DFT results

Formula, Symmetry, Case, Functional, Result
NaCuF3, P21/c, "(111) surface, ending in 2 F over F, from the bulk band edges", r²SCAN, E_vac − E_CBM 5.30 eV
Hf1 O4 Sn1, "Cmmm, no. 65", "(010) slab, top layer O, then HfSnO2, from the bulk band edges", HSE06, ionization energy 9.14 eV